Calculated properties

When phosphorus substituting for nitrogen (P<sub>N</sub>) in wurtzite AlN (P6<sub>3</sub>mc) (charge +4, atom: N with 1 P at 1.76 Å and 3 Al at 1.87 to 1.98 Å, 1.8 Å from the defect) is calculated with r²SCAN ΔSCF (remark: such values missed their lab check; metastable, as the same atoms form a lower defect; an unsure alignment), the N 1s core-level binding energy shift from the defect-free crystal is 3.15 eV and the initial-state N 1s binding-energy shift with respect to the pristine crystal is 3.42 eV. We ran harmonic transition-state theory on RPBE//rev-vdW-DF2 on the reaction MoO2(acac)2* → MoO2(CH3C(O)CC(CH3)O)(acac)* + H* on Mo(110) precovered with 9.1 CO per nm² (1.75 nm² cell, acac: acetylacetonate) (remark: may be too fast, as any rise to the separated fragments isn't counted; the reactant is unbound in this method, so this means little) and found that its log10 of the forward rate constant in s⁻¹ at 200 °C is -1.4, its log10 of the forward rate constant in s⁻¹ at 300 °C is 1.1 and its log10 of the forward rate constant in s⁻¹ at 400 °C is 2.9. We ran HSE06 on r²SCAN geometries on a Ga atom (bonded to 4 O; 3.55 Å from the defect) at an O vacancy (charge +2; the missing O was bonded to 1 In and 2 Ga; nearest metals Ga at 2.2 Å, Ga at 2.3 Å, In at 2.5 Å, Ga at 2.8 Å and Ga at 3.6 Å) in indium gallium oxide (amorphous, 1 In per 1 Ga) (remark: such values missed their lab check; a learned potential made the glass) and found that its C_Q (e²qQ/h) of ⁷¹Ga is 14.9 MHz. We ran ωB97X-D3(BJ) on the transition state of the gas-phase ligand exchange Rh(acac)(cod) + AlI3 → Rh(cod)I + Al(acac)I2 (singlet path, step 1 of 2; acac: acetylacetonate, cod: 1,5-cyclooctadiene) and found that its Al-O bond distance (bond that forms during the reaction) is 2.05 Å and its aluminum-oxygen bond order from Mayer analysis for the bond that the reaction forms is 0.53.